According to r²SCAN+rVV10 with HSE06 band edges, the cubic NaF(100)/hexagonal ZnO(10-10) interface has a valence-band edge of NaF above that of ZnO of -3.07 eV and a conduction-band edge of NaF above that of ZnO of 3.24 eV.
According to r²SCAN+rVV10, a Ca(001) coating on Sc2O3(110) (remark: this method failed a lab check: a work of adhesion's change between two substrates) has an interface separation energy of 1.19 J m-2, an interfacial work of adhesion (bounded above by 2γ of the metal) of 1.10 J m-2 and a Young–Dupré contact angle of 0 deg.
According to r2SCAN, yttrium copper silicide (Y3Cu4Si4) [No. 71] has a formation energy per atom of -0.68 eV atom⁻¹.
According to r²SCAN+rVV10, F-43m CdS(110) on Pm-3m BaSnO3(110) has a work of separation per unit area of 1.32 J m-2, a shortest distance across the interface of 2.48 Å and an interfacial dipole shift of 0.386 eV.
At the r2SCAN level, lanthanum nickel phosphide (La3Ni4P4) [No. 71] shows a shear modulus G of 70 GPa and a Young's modulus (Y) of 177 GPa.
At the HSE06 with r²SCAN's spin-orbit shift level, a MoTeS/Bi2Te2S van der Waals heterostructure shows a calculated band gap Eg of MoTeS of 1.49 eV.
According to r²SCAN+rVV10 with HSE06 band edges, a CaI2/PtSSe van der Waals heterostructure (remark: this method failed a lab check: barrier for holes) has a valence-band edge of PtSSe above that of CaI2 of 1.10 eV.
According to r²SCAN+rVV10, tetragonal BaNb7O9(001) deposited on orthorhombic P2O5(100) has a shortest distance across the interface of 2.65 Å and an interfacial dipole shift of -4.12 eV.